{"formula": "pristine Co(0001)", "case": "C atom (bonded to 3 H and C) of intact adsorbed EtCOOH, adsorbate coverage of 1.19 per nm²", "xc": "r2SCAN ΔSCF on r2SCAN+rVV10 geometries", "remark": "not checked against measurements; the hole is probably overscreened in this small cell", "core-level C 1s binding-energy shift (relative to C bonded to 3 H and C in gaseous EtCOOH, after adding the adsorbate-free surface's work function) [eV]": -0.53, "final-state (screening) part of the C 1s shift (relative to C bonded to 3 H and C in gaseous EtCOOH, after adding the adsorbate-free surface's work function) [eV]": -1.85}
{"formula": "SiO2(101) (α-cristobalite, single SiOH: 4.9 nm⁻²)", "case": "C atom (in C6H16NSi; bonded to 2 H, N and C; one of 2 alike) of the adsorbed product of the step O-H* + SiMe3(NEt2) → O-SiMe2(NEt2)* + CH4, adsorbate coverage of 0.61 per nm²", "xc": "r2SCAN ΔSCF on r2SCAN+rVV10 geometries", "remark": "not checked against measurements; the product may have lower forms", "core-level C 1s binding-energy shift (relative to C bonded to 2 H, N and C in gaseous SiMe3(NEt2)) [eV]": 0.03}